Simulation summary

Q: What does r2SCAN meta-GGA give for Sc4BiTe3 (Pmmm)?
A: The mass density is 6.162 g/cc, the ⟨dNN⟩ is 2.960 Å, the lattice constant a is 4.187 Å, the lattice parameter b is 5.928 Å, the cell parameter along the c axis is 8.376 Å and the average distance from the Te site to its 6 nearest neighbors is 2.962 Å.

Q: What does r2SCAN meta-GGA give for S₂SeSn₆Te₃ (Pmmm, #47)?
A: The mass density is 5.880 g/cc, the ⟨dNN⟩ is 3.059 Å, the lattice constant a is 4.348 Å, the lattice parameter b is 6.159 Å, the cell parameter along the c axis is 13.06 Å and the average distance from the Sn site to its 6 nearest neighbors is 3.078 Å.

Task: estimate the r2SCAN+rVV10 result for Mo₂S₄Te₂Zr (P-3m1, #164).
Answer: mass density 5.641 g/cc, ⟨dNN⟩ 2.537 Å, lattice constant a 3.477 Å, cell parameter along the c axis 18.74 Å and average distance from the Mo site to its 3 nearest neighbors 2.423 Å

Q: What does r2SCAN+rVV10 give for Se₁₀W₄Zr (P-3m1, #164)?
A: The mass density is 8.359 g/cc, the ⟨dNN⟩ is 2.571 Å, the lattice constant a is 3.433 Å, the cell parameter along the c axis is 31.46 Å and the average distance from the W site to its 6 nearest neighbors is 2.556 Å.

Q: What does DFT (PBEsol) give for AlCoMnPt (F-43m, #216) ((110) plane strained biaxially by +1%)?
A: The mass density is 10.67 g/cc, the ⟨dNN⟩ is 2.552 Å, the shortest bond length from Al to its first coordination sphere is 2.550 Å, the distance from Al to its farthest first-shell neighbor is 2.590 Å and the ε⊥ (normal to the (110) plane) is -0.773 %.

Task: estimate the r2SCAN meta-GGA result for CdMoN₂ (P6₃mc, #186).
Answer: mass density 8.169 g/cc, ⟨dNN⟩ 2.110 Å, lattice constant a 2.968 Å, cell parameter along the c axis 12.60 Å and average distance from the Cd site to its 4 nearest neighbors 2.354 Å

Task: estimate the DFT (PBEsol) result for AuLi₄Mn (Cmmm, #65) (remark: not the ground state).
Answer: mass density 5.117 g/cc, ⟨dNN⟩ 2.544 Å, lattice constant a 4.518 Å, lattice parameter b 7.681 Å, cell parameter along the c axis 5.231 Å and average distance from the Li site to its 12 nearest neighbors 2.828 Å

Q: What does HSE06 hybrid DFT give for AsFrKNa (P-3m1, #164)?
A: The mass density is 3.584 g/cc, the ⟨dNN⟩ is 3.342 Å, the lattice constant a is 5.297 Å and the average distance from the As site to its 10 nearest neighbors is 3.458 Å.